First-principles data

r2SCAN meta-GGA predicts that the (11-20) surface of 3R-CaGe2 (space group R-3m) (3.9 Å film) has a workfunction of 3.06 eV.
DFT (PBEsol) predicts that TiZrTe3 (space group No. 11) has a N(E) within ~0.2 eV of E_F of 0.706 states/eV per atom, a Voigt–Reuss–Hill shear modulus of 32.48 GPa, a Young's modulus (Voigt–Reuss–Hill average) of 81.02 GPa, an isotropic Poisson ratio (VRH) of 0.247, a polycrystalline longitudinal sound velocity of 3.758 km/s and an isotropic aggregate V_S of 2.178 km/s.
rev-vdW-DF2 gives a (110) film of TiNbMnRu (about 9 Å thick) a workfunction of 4.73 eV.
DFT (PBEsol) predicts that YSO (110) (space group No. 64) (5.1 Å thin film) has a surface formation energy of 1.15 J/m².
DFT-LDA predicts that Ga3InCu (space group No. 11) (remark: doubtful: it includes the strain energy of another functional's geometry) has an enthalpy of formation of -0.01 eV/atom.
DFT (PBEsol) predicts that ZnCo2Sc3 (101) (space group No. 123) (8.9 Å thin film) has a workfunction of 3.58 eV.
rMS-RPBEl gives a (100) film of Ag5Al3 (about 9 Å thick ({103} on the underlying tetragonal axes), with Au for the outermost Ag) a workfunction of 4.39 eV.
EAM (force field) predicts that CuAgCo2 (space group No. 166) has a bulk modulus of 141 GPa.
DFT (PBEsol) predicts that a neutral vacancy on the N sublattice (site 1 of 8) in Ga3In3Sc2N8 (space group No. 8) (vs. pure elements, 32 atoms/cell) has a formation energy of 2.19 eV.
DFT-LDA gives Tl2KCsSe4 (space group No. 97) an isotropic aggregate V_S of 1.431 km/s and a θ_D from elastic constants of 153.4 K.
r2SCAN meta-GGA gives Pd2Nb (100) (space group No. 139) (5.0 Å thin film) a mean distance to the closest neighbouring atom of 2.630 Å, a distance between the top and bottom atomic planes of the slab of 3.364 Å and a shortest interatomic distance of 2.501 Å.
MACE-MPA-0+D3(BJ) (machine-learned potential) predicts that Zn substituting for Hg in Cd5HgSeTe5 (space group P3m1) (1 in 4) has a ΔE_sub of -0.55 eV.
DFT (PBEsol) gives a Sb substitutional on Ta (site 1 of 3) in TaSe2 (space group No. 187) (1 in every 12 substituted) (remark: doubtful: it includes the strain energy of another functional's geometry) a ΔE_sub of 3.65 eV.
r2SCAN meta-GGA predicts that AuNiSr3 (110) (space group No. 12) (12.0 Å thin film) has a calculated band-gap energy of 0.00 eV.
r2SCAN+D3(BJ)-ATM predicts that the (110) surface of K2SnBr4 (space group C2/m) (8.1 Å film) has a surface formation energy of 0.18 J/m².
HSE06 hybrid DFT gives Sc6N5 (110) (space group No. 12) (13.6 Å thin film) a workfunction of 3.18 eV.
HSE06 hybrid DFT predicts that Zn4Pt5Fe (110) (space group No. 123) (6.0 Å thin film) (remark: doubtful) has a N(E) within ~0.2 eV of E_F of 0.170 states/eV per atom and a spin polarization P close to the Fermi level of -9.89 %.
HISS+SOC predicts that Sn2Pb3S2Te3 (010) (space group No. 8) (4.4 Å thin film) has a calculated direct gap E_g,dir of 1.626 eV.
r2SCAN meta-GGA gives CrTa5 (100) (space group No. 65) (9.2 Å thin film) a N(E) within ~0.2 eV of E_F of 1.129 states/eV per atom.
HSE06 hybrid DFT predicts that CdHgZn3Te5 (space group R3m) has a calculated band-gap energy of 1.16 eV.
PET-OMat-S (machine-learned potential) gives CuRu6Ta5 (space group No. 71) (remark: without LO-TO splitting) an ω_max(Γ) of 205 cm-1.
HSE06 hybrid DFT predicts that a Ga substitutional on Co in CoMn3V2Si2 (space group No. 160) (1 in every 4 substituted) has a N(E) within ~0.4 eV of E_F of 0.051 states/eV per atom.
MS-B86bl predicts that a Pt substitutional on Mo (10-fold site) in Al4Mo (space group No. 8) (1 in every 6 substituted) (remark: doubtful: it includes the strain energy of another functional's geometry) has a ΔE_sub of -1.06 eV.
M11-L gives Cd2Ge2P3As (space group C2) a calculated maximum gap around the Fermi energy of 0.777 eV and a calculated HOMO-LUMO energy gap ΔE_HL of 0.777 eV.
PET-OMAD-S (machine-learned potential) gives CuSrBaGe (11-20) (space group No. 160) (6.5 Å thin film) a surface formation energy of 0.56 J/m².
DFT-LDA predicts that Mn substituting for Pt in PtN2 (space group Pa-3) (25% Mn) has a M_tot per cell of 3 μ_B and a maximum spin magnetic moment on a single atom of 2.804 μ_B.
DFT (PBEsol) predicts that CdZn2Te3 (space group No. 36) has a V/N of 29.8 Å³/atom.
r2SCAN+SOC predicts that a Ni substitutional on Ru (site 4 of 6) in Ru5Mo (space group No. 187) (dopant: Ni, 10%) has a N(E) within ~0.4 eV of E_F of 0.932 states/eV per atom.
DFT (PBEsol) predicts that the (10-11) surface of RuNi2Cu2 (space group R-3m) (8.8 Å film) has a surface formation energy of 2.48 J/m².
TM gives an In substitutional on Ga in GaPdLa (space group No. 187) (1 in every 12 substituted) a N(E) within ~0.4 eV of E_F of 0.795 states/eV per atom.
DFT (PBEsol) predicts that La3InC (space group Pm-3m) has a V/N of 27.6 Å³/atom.
rVV10 predicts that a sheet of FeNiTe (space group P-3m1) (2 layers) (remark: doubtful: differences from other cells or methods may come from unequal k-meshes, smearings or other settings) has a net magnetization of 0.84 Bohr magnetons per atom.